Simulation summary

Q: What does r2SCAN on HSE06 geometries give for Ca on Hf's site next to N on O's site in monoclinic HfO2 (P21/c) (charge +1, spin 1, on the O site with 3 Hf at a mean 2.08 Å, about C1 symmetry, nucleus: Hf with 7 O at 2.06 to 2.30 Å and 1 N at 2.93 Å, 2.93 Å from the atom with the most spin)?
A: The atomic spin population (Voronoi partitioning) is 0.007 electrons.